compound & symmetry & method & remark & ΔE$_f$ [eV per atom] & experiment \\
\hline
SnSSe & P2$_1$/m & MACE-MPA-0 (machine-learned potential) & doubtful: it includes the strain energy of another functional's geometry & -0.4 & - \\
CrMn$_3$O$_6$ & R3 & revPBE & doubtful: it includes the strain energy of another functional's geometry & -1.6 & - \\
Ir2Hg2O7 & Fd-3m & DFT (PBE) & - & -0.6 & - \\
TaNb$_3$C$_4$ & Pmmm & MACE-MPA-0 (machine-learned potential) & - & -0.6 & - \\
BaPbHf2O6 & P4/mmm & DFT (PBE) & - & -2.9 & - \\
lead ferrotantalate & Pmm2 & DFT (PBE) & not the ground state; doubtful: it includes the strain energy of another functional's geometry & -1.8 & - \\
SnGe3Te4 & C2/m & DFT (PBEsol) & - & -0.1 & - \\
Ag$_2$CuSn & Pmm2 & r2SCAN meta-GGA & - & 0.1 & - \\
In$_8$P$_2$As$_3$Sb$_3$ & P3m1 & PBEsol+D3(BJ) & doubtful: it includes the strain energy of another functional's geometry & 0.0 & - \\
Li3SrGaTe4 & P-43m & SevenNet-0+D3(BJ) (machine-learned potential) & - & -0.7 & - \\
sodium ferrite & C2/m & DFT (PBEsol) & - & -1.4 & Na2Fe2O4 (phase not stated): formation enthalpy = -1330.5 kJ/mol, or -1.7237 eV/atom (298 K) \\
Ti$_4$RhAl$_7$ & Pmmm & DFT (PBEsol) & doubtful: it includes the strain energy of another functional's geometry & -0.5 & - \\
Hf$_3$W$_5$N$_8$ & Pmm2 & PET-OMat-S (machine-learned potential) & - & -0.7 & - \\
Zr$_3$MoSi$_4$ & Pm & r2SCAN meta-GGA & doubtful: it includes the strain energy of another functional's geometry & -0.7 & - \\
Cs$_2$SnBrClI$_4$ & I4mm & DFT (PBEsol) & - & -1.2 & - \\
Ti$_3$CN$_2$ & Immm & DFT (PBE) & - & -1.5 & - \\
TiGe$_3$O$_8$ & Pmmm & SevenNet-0 (machine-learned potential) & - & -2.0 & - \\
nickel monoarsenide & Cmc2$_1$ & DFT (PBEsol) & - & -0.3 & NiAs (P63/mmc): formation enthalpy = -73.291 kJ/mol (single crystal, 298.15 K) \\
MoNbCrN$_3$ & Imm2 & optB88-vdW & doubtful: it includes the strain energy of another functional's geometry & -0.9 & - \\
Sn$_2$SSe & Pmm2 & DFT (PBE) & - & -0.4 & - \\
Li$_4$CoZnIn$_2$ & R3m & DFT (PBE) & doubtful: it includes the strain energy of another functional's geometry & -0.1 & - \\
GaAl$_2$BP$_4$ & Cm & DFT-LDA & doubtful: it includes the strain energy of another functional's geometry & -0.2 & - \\
Cs2CdS2O6 & R-3m & PBE+D3(BJ) & doubtful: it includes the strain energy of another functional's geometry & -1.5 & - \\
InAlO$_3$ & R$\bar{3}$c & MACE-MPA-0+D3(BJ) (machine-learned potential) & - & -2.5 & - \\
NiSi2 & P-3m1 & MACE-MPA-0 (machine-learned potential) & - & -0.1 & NiSi2 (Fm-3m): formation enthalpy = -86.5 kJ/mol (298 K) \\
GaAl$_2$BN$_4$ & Pmm2 & r2SCAN meta-GGA & doubtful: it includes the strain energy of another functional's geometry & -0.6 & - \\
Cs2Zn3N2S & P6/mmm & MACE-MPA-0 (machine-learned potential) & - & -0.1 & - \\
Zr$_2$TiPdSi$_4$ & Pm & DFT (PBE) & - & -0.6 & - \\
HfNiAl & P$\bar{6}$2m & LAK & - & -0.6 & - \\
TaRu$_2$Al & P4/mmm & r2SCAN meta-GGA & doubtful: it includes the strain energy of another functional's geometry & -0.7 & - \\
Sc$_6$GaTe$_2$ & P$\bar{6}$2m & r2SCAN meta-GGA & - & -0.8 & - \\
Ti$_2$AlCu & P4/mmm & PET-OMat-S (machine-learned potential) & - & -0.2 & - \\